First-principles data

crystal & space group & case & method & remark & result & experiment \\
\hline
tetragonal Ga$_6$P$_2$As$_3$Sb & P$\bar{4}$m2 & +2% biaxial strain in the (001) plane & B3PW91 & - & calculated band-gap energy 1.45 eV & - \\
rhombohedral CoBaF$_6$ & R$\bar{3}$m & - & WC & - & density of states within about 0.2 eV of the Fermi energy 0.827 states/eV per atom; spin polarization around the Fermi energy -99.93 %; largest on-site spin moment 0.763 μB & - \\
cubic AgSr$_4$ & Pm$\bar{3}$m & - & PET-OMat-S (machine-learned potential) & without LO-TO splitting & maximum zone-center phonon frequency (no LO-TO splitting) 139 cm-1 & - \\
tetragonal Ga$_2$InP$_3$ & I$\bar{4}$m2 & at 2 GPa & HSE06 & - & calculated band-gap energy 2.18 eV & - \\
chalcopyrite LiInTe2 & I-42d & +2.4% biaxial strain in the (110) plane, other dimensions held & B1WC & - & calculated band-gap energy 2.13 eV & unstrained LiInTe2 (chalcopyrite, I-42d): band gap = 1.46 eV \\
tetragonal In$_2$ZnLaAl & I$\bar{4}$m2 & on the lattice of MgLaZnIn2 & PBEsol & - & ρ$_{0λ}$ along c 16.85 10⁻¹⁶ Ω m² & - \\
tetragonal HgNa$_2$Te$_2$ & I4/mmm & - & r2SCAN+D3(BJ) & without LO-TO splitting & maximum zone-center phonon frequency (no LO-TO splitting) 209 cm-1 & - \\
trigonal Ac$_2$Se$_2$Te & P$\bar{3}$m1 & - & PBEsol & - & volume 34.4 Å^3/atom & - \\
rhombohedral Be$_3$HgS$_3$Te & R3m & - & SevenNet-l3i5 (machine-learned potential) & - & lowest zone-center optical phonon frequency (negative if imaginary) 15.84 cm-1 & - \\
alpha-O & C2/m & - & rVV10 & - & lowest zone-center optical phonon frequency (negative if imaginary) 21.09 cm-1 & - \\
tetragonal Al$_2$FeMn & P4/mmm & - & r²SCAN & doubtful: it relaxed to a cell whose proportions differ from the given one's by over 8% & C33 167.7 GPa; C44 16.12 GPa; largest on-site spin moment 3.359 μB & - \\
triclinic Cd$_5$ZnS$_4$Te$_2$ & P1 & - & Stillinger-Weber (force field) & without LO-TO splitting & maximum zone-center phonon frequency (no LO-TO splitting) 412 cm-1 & - \\
tetragonal Mn$_2$Sr$_2$OTe$_2$F$_2$ & I4/mmm & -1.5% uniaxial strain along [110] & HSE06 & - & volume 20.3 Å^3/atom & - \\
orthorhombic SnTi$_2$PbO$_6$ & Amm2 & +1.2% biaxial strain in the (001) plane & DD-PBE0 & - & calculated band-gap energy 2.48 eV & - \\
orthorhombic RuMoCr & Imma & - & MACE-MPA-0 (machine-learned potential) & - & B$_0$ 314 GPa & - \\
tetragonal SiS2 & I-42d & - & G0W0+BSE & - & refractive index at 589 nm including excitonic effects 2.396 & - \\